DFT results

According to r²SCAN, an O atom (bonded to 1 In, 1 Ga and 1 Zn; 3.19 Å from the defect) at interstitial H (charge -1; as H on metal; nearest metals Zn at 1.6 Å, Zn at 1.8 Å, Ga at 2.6 Å, Zn at 2.7 Å and In at 3.2 Å) in InGaZnO4 (amorphous) (remark: such values missed their lab check; a learned potential made the glass; usually not the lowest form at this charge) has a ¹⁷O QCC (C_Q) of 5.09 MHz and a η_Q of 0.70.